Simulation summary

Experimentally, MnBi (NiAs type, P63/mmc) has a saturation moment per atom of 1.98 μB (annealed above 200 C). With LAK, we obtain for MnBi (Cmcm) a magnetization M of 1.85 μ_B/atom.
Calculations on an isolated sheet of VSnS$_{2}$Se$_{2}$ with WC yield a magnetization M of 0.11 μ_B/atom.
In the lab, unstrained CoFe (CuZn type, Pm-3m) shows a saturation moment per atom of 2.35 μB (0 K, ordered state). With GGA-PBEsol, we obtain for CoFe (Cmmm) (-1% uniaxial deformation along [001]) (remark: doubtful) a magnetization M of 2.13 μ_B/atom.
With GGA-PBEsol, we obtain for BaSrFeBiO$_{6}$ (F$\bar{4}$3m) (remark: not the ground state) a magnetization M of 0.30 μ_B/atom.
As measured, CrCo2Al (Fm-3m) has a saturation moment per atom of 0.388 μB (at 4.2 or 5 K). With LDA, we obtain for L21 CrCo$_{2}$Al a magnetization M of 0.75 μ_B/atom.
Calculations on MnN (I$\bar{4}$m2) ((001) biaxial strain, ε = +0.75%) with GGA-PBE yield a magnetization M of 0.00 μ_B/atom.
With r²SCAN, we obtain for NiAs-type CrSb (at a pressure of 10 GPa) a magnetization M of 1.50 μ_B/atom.
Calculations on MoReSe$_{4}$ (P$\bar{6}$m2) with r²SCAN+rVV10 yield a magnetization M of 0.16 μ_B/atom.
Calculations on Ca$_{2}$VNbO$_{6}$ (P2$_{1}$/m) with r²SCAN yield a magnetization M of 0.00 μ_B/atom.
With revPBE, we obtain for BaCo$_{2}$AsPO$_{8}$ (R3) a magnetization M of 0.46 μ_B/atom.
With rev-vdW-DF2, we obtain for Co4Al3Fe (P4/mmm) (+2% biaxial strain in the (100) plane) a magnetization M of 0.66 μ_B/atom.
Calculations on rutile MoO$_{2}$ (-3% uniaxial deformation along [110], cell otherwise fixed) with GGA-PBE yield a magnetization M of 0.66 μ_B/atom.